Computed values

With optB86b-vdW on r2SCAN geometries, we obtain for dissolved Sn in RuSi [Pm-3m] (rich limits set by the pure elements or spontaneous vacancies, ignoring other compounds) (remark: the same calculation in r2SCAN missed its lab check) an activation energy for Si-vacancy-mediated diffusion at equilibrium under Ru-rich conditions, referenced to the most stable site of 2.04 eV and an activation energy for Si-vacancy-mediated diffusion at equilibrium under Si-rich conditions, referenced to the most stable site of 2.64 eV.